Calculated properties

bare β-Si3N4(0001), surface N atom (bonded to H and 2 Si; 0.3 Å below the adsorbate-free surface's top heavy atom) beside reacted SiH(NMe2)3 (split into C6H18N3Si (on N and Si) and H (on N)), coverage 0.67 per nm²
functional: r2SCAN+rVV10
remark: the surface is metastable, as it has a lower form; other products may be lower
N-H bond distance: 1.01 Å
smallest bond length d(N–Si): 1.69 Å
maximum N–Si bond length: 1.74 Å